At the LDA on r2SCAN+rVV10 geometries level, a shorted FeCAP made of (001)-oriented Pca21 Hf0.5Zr0.5O2 and (111)-oriented, titanium-terminated TiN electrodes (thickness 8 cation planes, ordered alloy, NaCl-type TiN strained to the film, abrupt single-domain model, cubic fluorite as the polarization reference, top interface with 1/6 additional O per outermost cation, polarization down (away from the top)) (remark: the same calculation in HSE06 missed its lab check; the film became distorted at an interface) shows an n-type Schottky barrier with polarisation pointing away from the interface of 0.64 eV, an n-type SBH (polarization into the interface) of 0.45 eV, a Φp (P pointing away from the interface) of 3.33 eV and a hole injection barrier at the electrode to which the polarization points of 3.52 eV. At the TASK on r2SCAN+rVV10 geometries level, a shorted capacitor of tetragonal (P4mm) BaTiO3 (001) between SrO-ended SrRuO3(001) electrodes (17 cation planes thick, ending in TiO2, cubic perovskite SrRuO3 strained to fit the film, abrupt single-domain model, with Hf in place of all the outermost cations at its top interface, polarized away from the top interface) (remark: the same calculation in HSE06 missed its lab check) shows an n-type Schottky barrier with polarisation pointing away from the interface of 1.25 eV, an n-type SBH (polarization into the interface) of 0.46 eV, a Φp (P pointing away from the interface) of 1.36 eV and a hole injection barrier at the electrode to which the polarization points of 2.14 eV. At the r2SCAN+rVV10 level, a shorted FeCAP made of (111)-oriented Pca21 Hf0.5Zr0.5O2 and (0001)-oriented, tungsten-terminated WN electrodes (6 cation layers, ordered cation arrangement, NiAs-type WN pseudomorphic to the film, single ferroelectric domain, abrupt junctions, P relative to centrosymmetric cubic fluorite) (remark: the same calculation in HSE06 missed its lab check) shows an n-type Schottky barrier with polarisation pointing away from the interface of 1.36 eV, an n-type SBH (polarization into the interface) of 1.99 eV, a Φp (P pointing away from the interface) of 3.21 eV and a hole injection barrier at the electrode to which the polarization points of 2.58 eV. According to HSE06 band edges on the r2SCAN+rVV10 line-up, a shorted capacitor of wurtzite Al0.67Sc0.33N (0001) between Pt(111) electrodes (8 cation planes thick, ordered alloy with zigzag chains of the rarer cation, at +1% biaxial strain, fcc Pt strained to fit the film, abrupt single-domain model) (remark: this method missed its lab check) has an n-type Schottky barrier with polarisation pointing away from the interface of 2.07 eV, an n-type SBH (polarization into the interface) of 2.27 eV, a Φp (P pointing away from the interface) of 1.88 eV and a hole injection barrier at the electrode to which the polarization points of 1.68 eV. At the HSE06 band edges on the r2SCAN+rVV10 line-up level, a (0001) slab of Al0.67Sc0.33N in the wurtzite structure between the SrO faces of shorted SrNbO3(001) electrodes (8 cation planes thick, ordered alloy with zigzag chains of the rarer cation, cubic perovskite SrNbO3 strained to fit the film, abrupt single-domain model) (remark: this method missed its lab check; an electrode reconstructed; carriers spilled into the film in r2SCAN+rVV10, so barriers and fields reflect a pinned band edge, not the interface) shows an n-type Schottky barrier with polarisation pointing away from the interface of 1.73 eV, an n-type SBH (polarization into the interface) of -0.65 eV, a Φp (P pointing away from the interface) of 1.60 eV and a hole injection barrier at the electrode to which the polarization points of 3.98 eV. At the TASK on r2SCAN+rVV10 geometries level, a polar o-phase (Pca21) Hf0.5Zr0.5O2 (111) layer between two grounded Rh (111) contacts (8 cation layers, ordered cation arrangement, fcc rhodium pseudomorphic to the film, single ferroelectric domain, abrupt junctions, P relative to centrosymmetric cubic fluorite) (remark: the same calculation in HSE06 missed its lab check) shows an n-type Schottky barrier with polarisation pointing away from the interface of 2.46 eV, an n-type SBH (polarization into the interface) of 2.58 eV, a Φp (P pointing away from the interface) of 2.86 eV and a hole injection barrier at the electrode to which the polarization points of 2.74 eV. According to LDA on r2SCAN+rVV10 geometries, a shorted capacitor of wurtzite Zn0.67Mg0.33O (0001) between N-ended NbN(111) electrodes (8 cation planes thick, ordered alloy with zigzag chains of the rarer cation, rock-salt NbN strained to fit the film, abrupt single-domain model) (remark: the same calculation in HSE06 missed its lab check; an electrode reconstructed; a band edge is near the Fermi level in r2SCAN+rVV10, so carriers may spill into the film) has an n-type Schottky barrier with polarisation pointing away from the interface of -0.15 eV, an n-type SBH (polarization into the interface) of 0.01 eV, a Φp (P pointing away from the interface) of 1.82 eV and a hole injection barrier at the electrode to which the polarization points of 1.66 eV. At the PBEsol with a finer k-mesh on r2SCAN+rVV10 geometries level, a short-circuited Mo(110)/Hf0.5Zr0.5O2(001)/Mo(110) capacitor with a polar Pca2_1 film (8 cation planes thick, ordered alloy, bcc Mo strained to fit the film, abrupt single-domain model, polarization counted from cubic fluorite, with 1/6 O removed for each outermost cation at its top interface, polarized away from the top interface) (remark: the same calculation in HSE06 missed its lab check) shows an n-type Schottky barrier with polarisation pointing away from the interface of 1.42 eV, an n-type SBH (polarization into the interface) of 1.21 eV, a Φp (P pointing away from the interface) of 2.62 eV and a hole injection barrier at the electrode to which the polarization points of 2.83 eV. According to HSE06 band edges on the r2SCAN+rVV10 line-up, a (001)-oriented SrIrO3/P4mm-PbZr0.5Ti0.5O3/SrIrO3 heterostructure with IrO2-terminated electrodes under short-circuit boundary conditions (17 cation planes thick, ending in PbO, ordered alloy, cubic perovskite SrIrO3 strained to fit the film, abrupt single-domain model) (remark: this method missed its lab check; sensitive to spin) has an n-type Schottky barrier with polarisation pointing away from the interface of 2.29 eV, an n-type SBH (polarization into the interface) of 1.08 eV, a Φp (P pointing away from the interface) of 1.26 eV and a hole injection barrier at the electrode to which the polarization points of 2.47 eV. According to HSE06 band edges on the r2SCAN+rVV10 line-up, a shorted FeCAP made of (001)-oriented Pca21 Hf0.5Zr0.5O2 and (111)-oriented, zirconium-terminated ZrN electrodes (cation-ordered monodomain film of 8 cation layers, rocksalt ZrN electrodes strained to the film lattice, sharp interfaces, P relative to cubic fluorite) (remark: this method missed its lab check; the electrode is strained by up to 6.7%; a band edge is near the Fermi level in r2SCAN+rVV10, so carriers may spill into the film) has an n-type Schottky barrier with polarisation pointing away from the interface of 1.29 eV, an n-type SBH (polarization into the interface) of 0.60 eV, a Φp (P pointing away from the interface) of 4.45 eV and a hole injection barrier at the electrode to which the polarization points of 5.14 eV. According to PBEsol on r2SCAN+rVV10 geometries, a short-circuited Pt(111)/Hf0.5Zr0.5O2(001)/Pt(111) capacitor with a polar Pca2_1 film (8 cation layers, ordered cation arrangement, fcc platinum pseudomorphic to the film, single ferroelectric domain, abrupt junctions, P relative to centrosymmetric cubic fluorite) (remark: the same calculation in HSE06 missed its lab check; the electrode is strained by up to 5.7%; an electrode reconstructed) has an n-type Schottky barrier with polarisation pointing away from the interface of 2.45 eV, an n-type SBH (polarization into the interface) of 2.57 eV, a Φp (P pointing away from the interface) of 1.57 eV and a hole injection barrier at the electrode to which the polarization points of 1.45 eV. According to RPBE on r2SCAN+rVV10 geometries, a shorted capacitor of polar (Pca21) Hf0.5Zr0.5O2 (111) between Ru(0001) electrodes (6 cation planes thick, ordered alloy, at +2% biaxial strain, hcp Ru strained to fit the film, abrupt single-domain model, polarization counted from cubic fluorite) (remark: the same calculation in HSE06 missed its lab check) has an n-type Schottky barrier with polarisation pointing away from the interface of 1.66 eV, an n-type SBH (polarization into the interface) of 1.82 eV, a Φp (P pointing away from the interface) of 2.42 eV and a hole injection barrier at the electrode to which the polarization points of 2.25 eV. At the RPBE on r2SCAN+rVV10 geometries level, a short-circuited Re(0001)/ZrO2(001)/Re(0001) capacitor with a polar Pca2_1 film (8-cation-layer monodomain film, sharp interfaces, hcp Re electrodes strained to the film lattice, P referenced to cubic fluorite) (remark: the same calculation in HSE06 missed its lab check; the electrode is strained by up to 6.0%) shows an n-type Schottky barrier with polarisation pointing away from the interface of 1.33 eV, an n-type SBH (polarization into the interface) of 1.88 eV, a Φp (P pointing away from the interface) of 2.64 eV and a hole injection barrier at the electrode to which the polarization points of 2.09 eV. At the r2SCAN+rVV10 level, an MFM capacitor at 0 V (ferroelectric: tetragonal P4mm KNbO3 (001), both electrodes: Au (001)) (17 cation planes thick, ending in KO, fcc Au strained to fit the film, abrupt single-domain model) (remark: the same calculation in HSE06 missed its lab check; a band edge is near the Fermi level in r2SCAN+rVV10, so carriers may spill into the film) shows an n-type Schottky barrier with polarisation pointing away from the interface of 1.85 eV, an n-type SBH (polarization into the interface) of 1.43 eV, a Φp (P pointing away from the interface) of 0.13 eV and a hole injection barrier at the electrode to which the polarization points of 0.55 eV. At the r2SCAN+rVV10 level, a shorted capacitor of monoclinic (P21/c) ZrO2 (001) between Si-ended CoSi2(001) electrodes (8 cation planes thick, clamped to the polar phase's lattice, twofold axis a along the polar phase's long axis, fluorite-type CoSi2 strained to fit the film, abrupt single-domain model) (remark: the same calculation in HSE06 missed its lab check) shows an average electron Schottky barrier of the top and bottom interfaces of 0.69 eV and a hole Schottky barrier φp (top and bottom interface average) of 3.56 eV. According to HSE06 band edges on the r2SCAN+rVV10 line-up, a short-circuited Nb(110)/Hf0.5Zr0.5O2(001)/Nb(110) capacitor with a polar Pca2_1 film (8 cation layers, ordered cation arrangement, mismatch taken up by straining the bcc Nb, abrupt interfaces, no domain walls, P = 0 taken at cubic fluorite) (remark: this method missed its lab check) has an n-type Schottky barrier with polarisation pointing away from the interface of 1.55 eV, an n-type SBH (polarization into the interface) of 1.32 eV, a Φp (P pointing away from the interface) of 4.24 eV and a hole injection barrier at the electrode to which the polarization points of 4.47 eV.